First-principles data

## Os [No. 194], freestanding 1.5-nm-diameter nanowire oriented along the [0001] direction, 54 atoms in one repeat length
r²SCAN results
remark: magnetic here, unlike the bulk, perhaps spuriously
mean change in bond length on relaxing from the ideal cut: -1.2 %
largest distance between nuclei across the wire: 13.5 Å

## Ta [No. 229], freestanding 0.63-nm-diameter nanowire oriented along the [110] direction, 8 atoms in one repeat length
r²SCAN results
remark: magnetic here, unlike the bulk, perhaps spuriously
mean change in bond length on relaxing from the ideal cut: -5.6 %
largest distance between nuclei across the wire: 4.6 Å

## CoSi2 [Fm-3m], free-standing 1.2 nm diameter [100] nanowire, 48 atoms per repeat, as Co16Si32
r²SCAN results
remark: magnetic here, unlike the bulk, perhaps spuriously
mean change in bond length on relaxing from the ideal cut: -0.2 %
largest distance between nuclei across the wire: 10.8 Å

## Al1 Pt1 [No. 198], freestanding 0.55-nm-diameter nanowire oriented along the [100] direction, Al₄Pt₄ per period, 8 atoms in total
r²SCAN results
remark: partly reconstructed from the ideal cut
mean change in bond length on relaxing from the ideal cut: 4.1 %
largest distance between nuclei across the wire: 3.7 Å

## Al [No. 225], freestanding 0.45-nm-diameter nanowire oriented along the [111] direction, 7 atoms in one repeat length
r²SCAN results
mean change in bond length on relaxing from the ideal cut: -1.8 %
largest distance between nuclei across the wire: 3.3 Å

## Rh [Fm-3m], free-standing 1.21 nm diameter [100] nanowire, 32 atoms per repeat
r²SCAN results
remark: magnetic here, unlike the bulk, perhaps spuriously
mean change in bond length on relaxing from the ideal cut: -1.4 %
largest distance between nuclei across the wire: 10.8 Å

## VSi2 [P6222], free-standing 0.46 nm diameter [2-1-10] nanowire, 6 atoms per repeat, as V2Si4
r²SCAN results
remark: magnetic here, unlike the bulk, perhaps spuriously
mean change in bond length on relaxing from the ideal cut: -0.6 %
largest distance between nuclei across the wire: 3.1 Å

## C1 W1 [No. 187], freestanding 1.33-nm-diameter nanowire oriented along the [0001] direction, W₁₉C₁₉ per period, 38 atoms in total
r²SCAN results
remark: partly reconstructed from the ideal cut; magnetic here, unlike the bulk, perhaps spuriously
mean change in bond length on relaxing from the ideal cut: -1.5 %
largest distance between nuclei across the wire: 11.8 Å

## Al2 Cu1 [No. 140], freestanding 0.8-nm-diameter nanowire oriented along the [110] direction, Al₂₀Cu₁₀ per period, 30 atoms in total
r²SCAN results
mean change in bond length on relaxing from the ideal cut: -1.7 %
largest distance between nuclei across the wire: 7.1 Å

## Co1 Si1 [No. 198], freestanding 0.75-nm-diameter nanowire oriented along the [111] direction, Co₁₆Si₁₆ per period, 32 atoms in total
r²SCAN results
remark: partly reconstructed from the ideal cut; magnetic here, unlike the bulk, perhaps spuriously
mean change in bond length on relaxing from the ideal cut: 0.2 %
largest distance between nuclei across the wire: 7.3 Å

## Rh1 Si1 [No. 198], freestanding 0.46-nm-diameter nanowire oriented along the [100] direction, Rh₃Si₃ per period, 6 atoms in total
r²SCAN results
remark: partly reconstructed from the ideal cut
mean change in bond length on relaxing from the ideal cut: -3.9 %
largest distance between nuclei across the wire: 2.3 Å

## P1 Ta1 [No. 109], freestanding 0.41-nm-diameter nanowire oriented along the [110] direction, Ta₂P₂ per period, 4 atoms in total
r²SCAN results
remark: magnetic here, unlike the bulk, perhaps spuriously
mean change in bond length on relaxing from the ideal cut: -4.5 %
largest distance between nuclei across the wire: 3.0 Å

## NbAs [I41md], free-standing 0.81 nm diameter [100] nanowire, 10 atoms per repeat, as Nb5As5
r²SCAN results
mean change in bond length on relaxing from the ideal cut: 0.6 %
largest distance between nuclei across the wire: 7.8 Å

## CoAl [Pm-3m], free-standing 0.85 nm diameter [110] nanowire, 20 atoms per repeat, as Al10Co10
GGA-PBEsol results
mean change in bond length on relaxing from the ideal cut: -1.3 %
largest distance between nuclei across the wire: 7.1 Å

## Pd2Si [P-62m], free-standing 0.96 nm diameter [0001] nanowire, 18 atoms per repeat, as Pd12Si6
r²SCAN results
mean change in bond length on relaxing from the ideal cut: -1.7 %
largest distance between nuclei across the wire: 8.3 Å

## Co [No. 194], freestanding 0.43-nm-diameter nanowire oriented along the [101̄0] direction, 6 atoms in one repeat length
GGA-PBEsol results
mean change in bond length on relaxing from the ideal cut: -4.6 %
largest distance between nuclei across the wire: 2.9 Å

## Si2 W1 [No. 139], freestanding 0.44-nm-diameter nanowire oriented along the [001] direction, W₃Si₆ per period, 9 atoms in total
r²SCAN results
remark: partly reconstructed from the ideal cut; magnetic here, unlike the bulk, perhaps spuriously
mean change in bond length on relaxing from the ideal cut: -0.5 %
largest distance between nuclei across the wire: 3.1 Å